DFT results

With transition-state theory on r2SCAN+rVV10, we obtain for the reaction Mo(NtBu)2(NMe2)2 → Mo(NtBu)2(NMe2)* + NMe2* (Mo(NtBu)2(NMe2)2 = bis(tert-butylimido)bis(dimethylamido)molybdenum) at a full inhibitor layer of butanal (bound by butanal → C4H7O* + ½ H2; 5.9 per nm²), less one molecule per cell, on clean Mo(110) (surface cell area 1.54 nm², p = 10 Pa) (remark: not checked against measurements; a structure isn't fully relaxed; from a constrained structure, not a true saddle; with estimated vibrations) an Arrhenius activation energy Ea with the adsorbed state as initial state, T = 250 °C of 5.18 eV, a log10 of the pre-exponential factor for the reaction from the adsorbed state in s⁻¹ at 250 °C of 8.5, a log10 of the surface reaction rate constant relative to the adsorbed state, k in s⁻¹, T = 250 °C of -41.4 and a log10 of the reaction probability per impingement at T = 250 °C of -55.1.